DFT results

[GGA-PBEsol] silver containing trace antimony at 400 °C under an applied −1.4 GPa (remark: positive pressure is hydrostatic tension): relaxation volume of the solute = 6.74 Å3, attempt frequency ν_0 = 2.10 THz
[LDA] Cd in Ag at 400 °C: relaxation volume of the solute = 2.52 Å3, attempt frequency ν_0 = 1.91 THz, solute diffusion activation energy = 1.91 eV, base-10 logarithm of the solute diffusivity D in cm²/s = -16.12
[LDA] copper containing trace tantalum at 350 °C under an applied +0.6 GPa (remark: positive pressure is hydrostatic tension): relaxation volume of the solute = 8.17 Å3, attempt frequency ν_0 = 4.21 THz, solute diffusion activation energy = 1.96 eV, base-10 logarithm of the solute diffusivity D in cm²/s = -17.97
[LDA] Sn solute in Ag at T = 110 °C: relaxation volume of the solute = 5.85 Å3, attempt frequency ν_0 = 2.29 THz, solute diffusion activation energy = 1.66 eV, base-10 logarithm of the solute diffusivity D in cm²/s = -23.74